Computed values

Q: What does HSE12s give for the (1 1 0) facet of Al2AgV [P4/mmm] (slab thickness = 7.8 Å)?
A: The computed band gap is 0.00 eV.

Q: What does vdW-DF-C09 give for MoZrSi [Pnma]?
A: The computed band gap is 0.00 eV.

Task: estimate the WC result for the (1 0 0) facet of NiPd2F8 [C2/m] (slab thickness = 8.9 Å) (remark: not the ground state).
Answer: computed band gap 0.00 eV

Q: What does revTPSS give for PtSn2S5Se [Cm]?
A: The computed band gap is 1.22 eV.

Task: estimate the DFT-PBEsol result for the (1 1 0) facet of In2Te [C2/m] (slab thickness = 8.2 Å).
Answer: computed band gap 0.24 eV

Task: estimate the DFT-HSE06 result for the (0 0 1) facet of HgSnS2 [P-1] (slab thickness = 9.2 Å).
Answer: computed band gap 0.59 eV

Task: estimate the DFT-HSE06 result for the (11-20) facet of Ga2In3As4Sb [R3m] (slab thickness = 4.2 Å).
Answer: computed band gap 2.05 eV

Task: estimate the DFT (LDA) result for the (1 0 0) facet of SnAg2S2Se [Cmc21] (slab thickness = 6.1 Å).
Answer: computed band gap 1.57 eV